Computed values

Cu2In2SiGeSe8 (#5) | GGA-PBEsol | volume 24.6 Å3/atom
alpha-quartz SiO2 (P3221), (0001) surface, 5.5 Å film | PBEsol+D3(BJ) | electron affinity χ 4.63 eV [measured: SiO2 (phase not stated): electron affinity 0.9 eV]
AuCu4Zn4 (I4/mmm) | r²SCAN | lattice constant a 7.920 Å | c-axis length 3.762 Å
WPd4 (#87) | r²SCAN | lattice constant a 6.224 Å | c-axis length 3.838 Å | crystal density 13.61 g cm⁻³ | nearest-neighbor distance averaged over all atoms 2.718 Å | Pd–neighbour distance averaged over the 12 closest atoms 2.764 Å
Ti2Sn(10-10) surface (#194), 4.1 Å thick film | r²SCAN | nearest-neighbor distance averaged over all atoms 2.779 Å | distance between the top and bottom atomic planes of the slab 3.086 Å | shortest nearest-neighbor distance 2.764 Å
Sc4Co3Zn (#123), In on the Zn site, 1-in-4 replacement | r2SCAN+rVV10 (remark: doubtful: it includes the strain energy of another functional's geometry) | ΔE_sub -0.34 eV
KV3Sb5 (P6/mmm), neutral V vacancy, 27-atom cell, from the pure elements | HSE (remark: doubtful: it includes the strain energy of another functional's geometry) | formation energy E_f 1.60 eV
Hf2SnGeO8 (Pmmm), neutral Hf vacancy (site 2 of 3), 24-atom cell, from the pure elements | r²SCAN | formation energy E_f 18.14 eV
Mn6Ga5Al (Cmmm), (010) surface, 5.7 Å film | PBEsol+DMFT | calculated energy gap 0.00 eV
Ba2Ti2Fe2As4O (#69) | r²SCAN | average DOS within approximately ±0.4 eV of the Fermi level 0.610 states/eV per atom
Ti3Co2Au3 (P-62m), (10-10) surface, 5.9 Å film | LDA | average DOS within approximately ±0.2 eV of the Fermi level 1.205 states/eV per atom
SrCa2YSe4 (P2/m), neutral Y vacancy, 32-atom cell | vdW-DF-cx | average DOS within approximately ±0.4 eV of the Fermi level 0.158 states/eV per atom